Crystal, Case, Method, Remark, Segregation energy from an interstitial site in bulk IrAl (negative if bound) (most stable site) [eV]
interstitial C at the coincidence interface of IrAl(110) with O-terminated α-quartz SiO2(0001), "one solute atom per 1.27 nm², matched at 10:6 surface cells, rotated by 0°, SiO2 strained by 1.4% and -0.6%", DFT (PBEsol), "not checked against measurements; an idealized interface, with no sites tried inside the SiO2; the partner has distorted", -4.60
N in an interstitial site of the Σ3 (112)[1-10] symmetrical tilt boundary in CsCl-structured IrAl, one solute atom per 0.88 nm², RPBE, not checked against measurements, -1.59